Compound & System & Theory & Remark & Initial-state Zn 1s core-level binding energy shift relative to the Zn average in the defect-free film [eV] & Zn 1s binding energy shift in the initial-state approximation, relative to the same atom without the defect [eV] \\
\hline
amorphous InGaZnO$_{4}$ & Zn atom (bonded to 4 O; to 5 O without the defect; 2.24 Å from the defect) at an O vacancy (charge 0; the missing O was bonded to 1 In and 3 Zn; nearest metals In at 1.5 Å, Zn at 2.0 Å, Zn at 2.1 Å, Zn at 2.2 Å and Ga at 3.9 Å) & DFT-r2SCAN & not checked against measurements; a learned potential made the glass; with the core hole its sign may differ & 0.54 & 0.61 \\